Calculations on SrCd5Bi4 (P-3m1) (+0.5% uniaxial strain along [11-20]) with DFT (r2SCAN) yield an average volume per atom of 31.1 Å³ per atom.